[HSE06@PBE] BiSbTe3 in Cm: calculated band-gap energy = 0.59 eV
[DFT (LDA)] TiSSe in P3m1, cell parameters taken from HfSSe (remark: doubtful: the gap is so narrow that the bands may be crossed or inverted): calculated band-gap energy = 0.07 eV
[DFT (PBEsol)] Cs2RbAsBr6 in Fm-3m, (001) biaxial strain, ε = +0.5%: calculated band-gap energy = 2.85 eV
[HSE06@PBE] In3AlP2As2 in Cm, (100) biaxial strain, ε = +4.5% (remark: doubtful: the step to a band edge, which was taken from another method's bands, may not hold here): calculated band-gap energy = 0.52 eV
[WC+SOC] ordered Sn0.5Ge0.5 in P3m1: calculated band-gap energy = 0.00 eV
[PW91] ordered Hf0.5Ti0.5Si2 in Amm2, (001) biaxial strain, ε = +3%: calculated band-gap energy = 0.00 eV
[hybrid DFT (HSE06)] ordered HgSe0.5Te0.5 in P3m1, uniaxial [11-20] strain of +1% (remark: doubtful: the gap is so narrow that the bands may be crossed or inverted): calculated band-gap energy = 0.05 eV
[LAK] Ir2Pd2AlAs in P4mm: calculated band-gap energy = 0.00 eV